First-principles data

When Be3 Cd1 O4 (Pm) (+3% biaxial strain in (001), no Poisson relaxation) is calculated with CHGNet 0.3.0 (machine-learned potential), the energy relative to the unstrained structure is 15.67 meV atom⁻¹ and the average in-plane normal stress (+ tensile, − compressive) is 7.823 GPa.
We ran DFT-PBEsol on BaPbTi2O6 (Pmm2) (+1.6% biaxial strain in the (010) plane, other dimensions held) and found that its energy relative to the unstrained structure is 4.224 meV atom⁻¹ and its average in-plane normal stress (+ tensile, − compressive) is 3.619 GPa.
When CuPt-ordered Ga₀.₅Al₀.₅As (R3m) (uniaxial strain ∥ [11̄00]: +1.5%) is calculated with GFN1-xTB (tight binding), the energy relative to the unstrained structure is 1.232 meV atom⁻¹ and the uniaxial stress (tension positive) is 1.158 GPa.
When tetragonal strontium tin oxide (I4/mcm) (+3% biaxial strain in (100), no Poisson relaxation) is calculated with SevenNet-l3i5 (machine-learned potential), the energy relative to the unstrained structure is 24.62 meV atom⁻¹ and the average in-plane normal stress (+ tensile, − compressive) is 8.911 GPa.